Relaxed structures from a DFT study of interstitial Ag at the perfect screw dislocation in CdTe (F-43m)

They can include metastable forms and reference structures, such as a clean host or a free molecule. Learned potentials proposed many of the starting structures, and made any amorphous part.

The defect in the dipole's cell (AgCd288Te288, charge +1), relaxed in r2SCAN:
577
Lattice="24.4714 -22.6404 2.3182 23.7863 22.6404 -2.3204 0 0 18.5481" pbc="T T T"
Te 14.291 10.786 -1.049
Cd 33.041 11.855 -0.907
Cd 30.342 8.098 -0.822
Te 19.642 7.01 -0.72
Te 27.678 7.124 -0.672
Te 30.357 10.927 -0.726
Cd 16.963 11.714 -0.748
Cd 22.306 7.987 -0.638
Te 22.319 10.822 -0.611
Cd 24.984 11.798 -0.604
Te 16.968 14.549 -0.635
Cd 27.641 15.604 -0.508
Te 24.976 14.631 -0.436
Cd 19.63 15.522 -0.448
Te 27.589 18.432 -0.221
Te 19.584 18.347 -0.127
Cd 22.237 19.335 -0.114
Te 2.29 -0.46 0.238
Cd 45.176 0.437 0.341
Cd 4.947 0.514 0.288
Cd 14.449 -3.31 0.478
Te 42.509 -0.542 0.475
Te 10.301 -0.439 0.512
Te 4.905 3.34 0.555
Cd 37.178 0.409 0.842
Cd 39.774 4.208 0.782
Cd 7.571 4.284 0.757
Te 7.57 7.118 0.816
Te 37.093 3.247 0.999
Te 39.742 7.043 0.972
Cd 10.257 8 1.102
Cd 34.389 8.047 1.227
Cd 36.088 -7.305 1.293
Te 12.95 3.238 1.301
Cd 12.967 11.662 1.287
Cd 11.921 -6.96 1.411
Te 36.285 -4.454 1.412
Cd 12.922 0.404 1.403
Te 15.627 6.993 1.39
Te 34.376 10.883 1.388
Cd 15.636 4.155 1.548
Cd 31.674 4.343 1.479
Te 31.695 7.165 1.48
Te 9.252 -7.948 1.614
Te 34.415 -0.245 1.555
Cd 18.298 7.945 1.588
Te 18.308 10.781 1.575
Cd 29.001 11.85 1.607
Te 11.931 -4.126 1.728
Te 20.99 3.254 1.734
Te 29.021 3.364 1.708
Te 23.659 7.068 1.684
Cd 26.322 8.045 1.651
Te 26.334 10.877 1.707
Cd 20.974 11.752 1.708
Te 18.346 -0.57 1.847
Cd 23.65 4.236 1.776
Te 28.998 14.681 1.792
Cd 29.012 0.544 1.918
Te 20.966 14.585 1.865
Cd 23.629 15.562 1.896
Cd 6.464 -3.23 1.982
Cd 34.073 -2.941 1.989
Te 26.375 -0.46 2.018
Cd 20.998 0.424 1.96
Cd 26.237 19.371 2.122
Te 23.58 18.389 2.184
Cd 38.796 -3.372 2.279
Cd 26.476 -3.271 2.439
Te 23.838 -4.268 2.455
Te 31.714 -4.244 2.494
Cd 18.508 -3.353 2.508
Te 46.537 -0.495 2.633
Te 6.289 -0.442 2.589
Cd 0.941 0.482 2.577
Cd 24.016 -18.408 2.838
Cd 23.944 -7.092 2.778
Te 15.86 -4.303 2.803
Cd 41.141 0.396 2.847
Cd 8.934 0.533 2.836
Te 21.347 -19.372 2.905
Te 21.284 -8.06 2.854
Te 29.333 -7.982 2.865
Te 24.004 -15.573 2.967
Cd 26.674 -14.614 2.98
Te 26.672 -11.775 2.954
Cd 21.3 -10.893 2.984
Cd 29.343 -10.827 3.046
Cd 32.026 -7.095 3.009
Cd 18.637 -14.67 3.09
Te 18.628 -11.836 3.15
Cd 15.922 -7.121 3.108
Te 38.479 -0.618 3.097
Te 41.105 3.237 3.075
Te 8.925 3.355 3.087
Te 34.73 -11.797 3.278
Cd 38.407 8.016 3.316
Cd 35.756 4.232 3.356
Te 11.602 7.04 3.446
Cd 13.262 -10.806 3.507
Te 35.731 7.069 3.517
Te 37.468 -8.154 3.61
Cd 11.601 4.199 3.588
Te 14.31 10.749 3.624
Te 13.255 -7.97 3.686
Cd 14.295 7.916 3.705
Cd 33.04 11.855 3.729
Te 14.305 -0.662 3.844
Te 33.047 3.419 3.774
Cd 30.341 8.097 3.811
Cd 32.993 0.614 3.938
Te 16.967 3.192 3.891
Te 19.641 7.01 3.917
Te 30.356 10.927 3.909
Cd 16.976 11.7 3.899
Cd 40.118 -7.15 4.006
Cd 7.89 -7.02 3.959
Cd 19.63 4.172 4.037
Cd 27.663 4.293 4.027
Te 27.677 7.123 3.963
Cd 22.305 7.987 3.999
Te 22.318 10.823 4.025
Cd 24.982 11.8 4.033
Te 16.978 14.529 4.016
Cd 16.949 0.347 4.122
Te 25.006 3.311 4.101
Cd 27.641 15.607 4.129
Cd 10.465 -3.177 4.174
Te 30.378 -0.419 4.241
Te 24.977 14.632 4.201
Cd 19.629 15.514 4.197
Te 7.823 -4.183 4.264
Te 22.367 -0.508 4.303
Cd 25.016 0.484 4.32
Te 27.591 18.435 4.415
Te 40.125 -4.366 4.529
Cd 42.747 -3.353 4.544
Te 19.612 18.34 4.525
Cd 22.257 19.336 4.531
Te 19.852 -4.306 4.84
Te 27.816 -4.236 4.78
Cd 22.495 -3.316 4.755
Cd 30.431 -3.202 4.815
Te 2.292 -0.458 4.874
Cd 4.949 0.518 4.925
Cd 45.175 0.439 4.98
Te 25.368 -19.33 5.146
Te 25.299 -8.022 5.109
Cd 14.448 -3.311 5.115
Te 42.517 -0.552 5.116
Te 10.301 -0.441 5.15
Cd 19.995 -18.445 5.243
Cd 28.034 -18.364 5.195
Cd 19.936 -7.127 5.169
Cd 27.963 -7.062 5.162
Te 4.908 3.345 5.191
Te 28.029 -15.528 5.3
Cd 22.652 -14.654 5.291
Te 22.649 -11.817 5.3
Cd 25.317 -10.858 5.267
Te 19.98 -15.61 5.395
Cd 30.701 -14.577 5.44
Te 30.713 -11.735 5.374
Te 17.271 -8.066 5.418
Te 33.437 -7.955 5.356
Cd 39.771 4.205 5.422
Cd 7.573 4.292 5.393
Cd 17.282 -10.898 5.479
Te 36.325 -4.276 5.456
Cd 37.141 0.405 5.513
Te 7.575 7.127 5.452
Cd 33.399 -10.807 5.564
Te 37.091 3.247 5.642
Te 39.742 7.041 5.61
Cd 10.262 8.015 5.735
Te 14.6 -11.789 5.796
Cd 36.129 -7.043 5.867
Te 12.951 3.236 5.939
Cd 34.39 8.046 5.859
Cd 12.953 11.736 5.896
Cd 11.92 -6.96 6.048
Cd 12.921 0.401 6.041
Te 15.635 6.981 6.043
Te 34.376 10.883 6.022
Cd 31.675 4.343 6.106
Te 31.695 7.166 6.111
Te 34.406 -0.302 6.222
Cd 15.639 4.144 6.193
Cd 18.304 7.938 6.231
Te 18.317 10.773 6.225
Cd 29 11.85 6.243
Te 9.251 -7.948 6.251
Te 29.022 3.362 6.341
Te 23.658 7.069 6.32
Cd 26.322 8.045 6.286
Te 26.334 10.878 6.343
Cd 20.979 11.747 6.35
Te 11.931 -4.126 6.365
Te 20.99 3.255 6.371
Cd 23.65 4.236 6.412
Te 28.997 14.682 6.429
Te 18.346 -0.569 6.484
Cd 29.015 0.541 6.548
Te 20.973 14.58 6.507
Cd 23.633 15.561 6.535
Cd 6.466 -3.227 6.619
Cd 20.998 0.424 6.596
Cd 34.228 -3.065 6.656
Te 26.375 -0.458 6.653
Te 23.591 18.388 6.829
Cd 26.246 19.373 6.763
Cd 38.559 -3.441 6.932
Te 23.834 -4.269 7.09
Cd 18.507 -3.352 7.144
Cd 26.471 -3.269 7.07
Te 31.777 -4.223 7.162
Te 6.291 -0.438 7.225
Cd 0.946 0.485 7.213
Te 46.544 -0.494 7.269
Cd 23.943 -7.093 7.414
Te 15.86 -4.303 7.439
Te 21.349 -19.371 7.543
Cd 24.018 -18.406 7.476
Te 21.283 -8.061 7.491
Te 29.338 -7.98 7.497
Cd 41.127 0.379 7.475
Cd 8.936 0.539 7.472
Te 24.006 -15.571 7.604
Cd 26.676 -14.611 7.616
Te 26.676 -11.772 7.59
Cd 21.3 -10.894 7.621
Cd 32.026 -7.076 7.62
Cd 18.636 -14.671 7.728
Cd 29.348 -10.824 7.676
Cd 15.922 -7.12 7.744
Te 38.468 -0.633 7.748
Te 41.103 3.225 7.711
Te 8.927 3.361 7.722
Te 18.628 -11.837 7.787
Te 34.733 -11.782 7.909
Cd 35.752 4.242 7.988
Cd 38.407 8.019 7.951
Cd 13.262 -10.806 8.143
Te 11.604 7.05 8.079
Te 37.44 -8.075 8.186
Cd 11.603 4.208 8.222
Te 35.73 7.078 8.153
Te 14.299 10.784 8.233
Te 13.255 -7.97 8.322
Cd 14.291 7.947 8.333
Te 33.042 3.433 8.408
Cd 30.342 8.098 8.443
Cd 33.041 11.855 8.363
Te 14.305 -0.662 8.483
Cd 32.989 0.627 8.548
Te 16.971 3.189 8.536
Te 30.356 10.927 8.544
Cd 16.971 11.711 8.533
Cd 40.101 -7.152 8.637
Cd 7.889 -7.019 8.596
Te 19.645 7.007 8.561
Te 27.678 7.123 8.598
Cd 22.309 7.985 8.639
Te 16.972 14.544 8.648
Te 25.007 3.312 8.737
Cd 19.633 4.17 8.677
Cd 27.664 4.293 8.659
Te 22.322 10.821 8.668
Cd 24.986 11.799 8.672
Cd 10.464 -3.174 8.812
Cd 16.951 0.345 8.762
Te 24.978 14.631 8.842
Cd 19.63 15.517 8.83
Cd 27.642 15.606 8.768
Te 7.822 -4.181 8.902
Te 22.367 -0.507 8.939
Te 30.375 -0.41 8.878
Cd 25.016 0.485 8.953
Te 40.1 -4.35 9.106
Te 19.597 18.345 9.144
Te 27.591 18.434 9.059
Cd 42.733 -3.338 9.159
Cd 22.248 19.335 9.163
Te 27.811 -4.236 9.411
Cd 22.492 -3.315 9.389
Cd 30.42 -3.196 9.439
Te 19.85 -4.306 9.476
Te 2.296 -0.456 9.511
Cd 45.18 0.44 9.614
Cd 4.952 0.52 9.562
Te 25.3 -8.021 9.744
Te 42.518 -0.545 9.748
Te 25.371 -19.327 9.783
Cd 28.036 -18.362 9.831
Cd 19.936 -7.126 9.806
Cd 27.964 -7.062 9.791
Cd 14.449 -3.31 9.752
Te 10.302 -0.437 9.786
Te 4.91 3.346 9.828
Cd 19.989 -18.449 9.879
Te 28.031 -15.526 9.937
Cd 22.652 -14.655 9.928
Te 22.651 -11.818 9.936
Cd 25.318 -10.859 9.901
Te 19.98 -15.612 10.032
Te 30.712 -11.734 10.01
Te 33.426 -7.955 9.982
Cd 7.575 4.294 10.03
Cd 30.703 -14.575 10.076
Cd 17.282 -10.896 10.116
Te 17.272 -8.065 10.055
Te 36.281 -4.249 10.064
Cd 37.147 0.431 10.115
Cd 39.772 4.21 10.052
Te 7.576 7.129 10.088
Cd 33.397 -10.805 10.197
Te 39.743 7.045 10.246
Te 37.088 3.268 10.279
Te 14.6 -11.786 10.433
Cd 10.263 8.016 10.37
Cd 36.108 -7.027 10.463
Cd 34.389 8.052 10.494
Cd 12.953 11.738 10.521
Te 12.952 3.242 10.575
Cd 11.921 -6.959 10.684
Cd 12.923 0.407 10.677
Cd 31.672 4.351 10.738
Te 15.629 6.998 10.672
Te 31.693 7.173 10.748
Te 34.376 10.888 10.659
Cd 15.637 4.16 10.827
Te 9.251 -7.947 10.886
Te 34.402 -0.25 10.85
Cd 18.302 7.945 10.867
Cd 26.327 8.043 10.923
Te 18.311 10.782 10.859
Cd 29.004 11.849 10.879
Te 11.931 -4.125 11.001
Te 20.994 3.253 11.01
Te 29.02 3.368 10.978
Cd 23.653 4.235 11.049
Te 23.663 7.067 10.959
Te 26.338 10.876 10.981
Cd 20.977 11.75 10.986
Te 18.348 -0.571 11.123
Te 20.966 14.583 11.145
Te 29 14.68 11.066
Cd 34.16 -3 11.19
Cd 21 0.423 11.233
Cd 29.009 0.548 11.179
Cd 23.629 15.561 11.173
Cd 6.466 -3.227 11.259
Te 26.372 -0.456 11.289
Cd 38.59 -3.396 11.447
Cd 26.234 19.37 11.401
Te 23.575 18.388 11.468
Te 23.831 -4.269 11.725
Cd 26.465 -3.268 11.699
Te 31.763 -4.217 11.791
Cd 18.507 -3.353 11.781
Cd 0.947 0.483 11.85
Te 46.544 -0.494 11.904
Te 6.292 -0.438 11.863
Cd 24.018 -18.405 12.112
Te 21.285 -8.06 12.128
Te 29.332 -7.979 12.133
Cd 23.945 -7.093 12.05
Te 15.86 -4.302 12.076
Cd 41.129 0.387 12.104
Cd 8.937 0.539 12.109
Te 21.349 -19.37 12.179
Te 24.006 -15.57 12.241
Te 26.676 -11.772 12.227
Cd 32.017 -7.072 12.236
Cd 26.676 -14.611 12.252
Cd 21.301 -10.893 12.256
Cd 29.347 -10.824 12.311
Te 41.102 3.231 12.344
Cd 18.638 -14.669 12.363
Te 18.629 -11.835 12.423
Cd 15.922 -7.119 12.381
Te 38.466 -0.624 12.357
Te 8.928 3.362 12.359
Te 34.733 -11.778 12.544
Cd 35.747 4.255 12.623
Cd 38.408 8.023 12.586
Te 11.604 7.052 12.715
Cd 13.262 -10.804 12.779
Te 37.44 -8.063 12.788
Te 35.729 7.088 12.791
Cd 11.604 4.209 12.859
Te 14.291 10.799 12.867
Te 13.255 -7.967 12.959
Te 33.037 3.451 13.047
Cd 14.288 7.958 12.968
Cd 33.042 11.856 13.003
Te 14.306 -0.66 13.119
Cd 30.343 8.1 13.083
Cd 7.891 -7.019 13.233
Cd 32.971 0.649 13.175
Te 16.97 3.193 13.167
Te 19.645 7.009 13.194
Te 27.68 7.125 13.237
Te 30.358 10.929 13.183
Cd 16.967 11.719 13.168
Cd 40.101 -7.156 13.278
Cd 19.633 4.172 13.313
Cd 27.664 4.296 13.298
Cd 22.31 7.985 13.274
Te 22.322 10.821 13.302
Cd 24.987 11.797 13.308
Te 16.957 14.556 13.291
Cd 10.466 -3.174 13.448
Cd 16.951 0.348 13.398
Te 25.008 3.312 13.376
Cd 27.643 15.604 13.404
Te 7.825 -4.182 13.539
Te 30.367 -0.402 13.514
Te 24.979 14.63 13.476
Cd 19.623 15.52 13.467
Te 22.367 -0.508 13.578
Cd 25.015 0.486 13.591
Te 40.103 -4.324 13.668
Te 27.59 18.432 13.692
Cd 42.756 -3.325 13.791
Te 19.571 18.347 13.793
Cd 22.229 19.331 13.804
Te 27.798 -4.237 14.045
Cd 22.491 -3.315 14.026
Te 19.85 -4.307 14.114
Cd 30.398 -3.188 14.061
Te 2.292 -0.459 14.149
Cd 45.185 0.444 14.248
Cd 4.949 0.517 14.199
Te 25.37 -19.329 14.42
Te 25.3 -8.022 14.382
Cd 19.937 -7.127 14.442
Cd 27.964 -7.063 14.431
Cd 14.45 -3.309 14.389
Te 42.519 -0.536 14.379
Te 10.302 -0.438 14.423
Cd 19.991 -18.448 14.513
Cd 28.036 -18.364 14.468
Cd 25.318 -10.859 14.538
Te 4.909 3.343 14.465
Te 28.028 -15.528 14.574
Cd 22.652 -14.655 14.564
Te 22.65 -11.818 14.573
Te 30.705 -11.739 14.647
Te 33.396 -7.971 14.614
Te 19.98 -15.611 14.668
Cd 30.701 -14.581 14.713
Te 17.272 -8.064 14.692
Te 36.272 -4.275 14.665
Cd 37.157 0.445 14.724
Cd 39.774 4.214 14.686
Cd 7.574 4.291 14.667
Te 7.576 7.127 14.726
Cd 17.284 -10.895 14.752
Cd 33.391 -10.828 14.837
Te 37.087 3.275 14.911
Te 39.743 7.048 14.882
Cd 10.264 8.011 15.009
Te 14.601 -11.783 15.07
Cd 36.08 -7.121 15.071
Cd 34.39 8.052 15.137
Te 12.951 3.241 15.211
Cd 12.951 11.747 15.162
Cd 11.922 -6.958 15.321
Cd 12.923 0.406 15.313
Te 15.63 6.996 15.301
Te 34.377 10.888 15.299
Cd 31.67 4.356 15.384
Te 31.693 7.176 15.39
Te 9.252 -7.947 15.525
Te 34.406 -0.229 15.469
Cd 15.637 4.157 15.46
Cd 18.301 7.946 15.5
Te 18.309 10.783 15.49
Cd 29.003 11.848 15.518
Te 11.932 -4.125 15.639
Te 20.993 3.254 15.646
Te 29.019 3.371 15.618
Te 23.662 7.067 15.596
Cd 26.325 8.044 15.562
Te 26.337 10.877 15.619
Cd 20.976 11.75 15.62
Cd 23.653 4.235 15.688
Te 28.999 14.68 15.703
Cd 34.098 -2.956 15.776
Te 18.348 -0.57 15.759
Cd 29.004 0.552 15.819
Te 20.967 14.583 15.775
Cd 23.631 15.56 15.806
Cd 6.465 -3.229 15.894
Te 26.37 -0.456 15.927
Cd 21 0.423 15.872
Cd 38.791 -3.32 16
Cd 26.235 19.369 16.034
Te 23.577 18.386 16.097
Cd 26.458 -3.267 16.338
Te 23.826 -4.27 16.363
Te 31.747 -4.231 16.409
Cd 18.509 -3.352 16.42
Te 46.536 -0.497 16.543
Te 6.29 -0.44 16.5
Cd 0.941 0.478 16.487
Cd 24.019 -18.405 16.748
Cd 23.944 -7.094 16.688
Te 15.861 -4.302 16.714
Cd 41.15 0.404 16.743
Cd 8.935 0.536 16.746
Te 21.349 -19.368 16.815
Te 21.284 -8.06 16.765
Te 29.332 -7.981 16.774
Te 24.005 -15.571 16.877
Cd 26.675 -14.613 16.889
Te 26.673 -11.773 16.864
Cd 21.301 -10.893 16.894
Cd 32.019 -7.088 16.89
Cd 18.639 -14.668 17
Cd 29.345 -10.828 16.951
Cd 15.923 -7.119 17.019
Te 38.478 -0.609 16.965
Te 41.105 3.241 16.981
Te 8.926 3.358 16.996
Te 18.629 -11.834 17.06
Te 34.733 -11.781 17.185
Cd 38.408 8.02 17.225
Ag 36.337 -4.356 17.326
Cd 35.751 4.245 17.268
Cd 13.263 -10.804 17.417
Te 37.416 -8.04 17.446
Te 11.603 7.047 17.354
Te 35.73 7.079 17.43
Cd 11.602 4.204 17.497
Te 13.256 -7.967 17.596
Cd 14.289 7.947 17.598
Te 33.04 3.44 17.685
Te 14.305 -0.661 17.755
Cd 32.968 0.638 17.818
Te 16.969 3.193 17.802
Cd 40.095 -7.131 17.923
Cd 7.891 -7.02 17.87
Cd 19.631 4.172 17.948
Cd 27.663 4.295 17.94
Cd 16.95 0.348 18.034
Te 25.007 3.311 18.014
Cd 10.465 -3.176 18.085
Te 30.366 -0.406 18.149
Te 7.824 -4.183 18.175
Te 22.368 -0.508 18.216
Cd 25.016 0.485 18.233
Te 40.046 -4.312 18.354
Cd 42.71 -3.339 18.446
Te 27.794 -4.24 18.678
Cd 22.495 -3.316 18.669
Cd 30.394 -3.191 18.69
Te 19.853 -4.306 18.752
Te 25.299 -8.022 19.02
Te 25.365 -19.333 19.057
Cd 28.032 -18.37 19.105
Cd 19.937 -7.127 19.08
Cd 27.963 -7.064 19.073
Cd 19.996 -18.444 19.152
Te 28.022 -15.535 19.211
Cd 22.653 -14.654 19.202
Te 22.649 -11.817 19.211
Cd 25.317 -10.859 19.177
Te 19.98 -15.608 19.306
Te 30.693 -11.752 19.288
Te 17.272 -8.065 19.329
Te 33.385 -7.997 19.267
Cd 30.695 -14.594 19.351
Cd 17.283 -10.896 19.39
Cd 33.378 -10.852 19.48
Te 14.601 -11.786 19.707
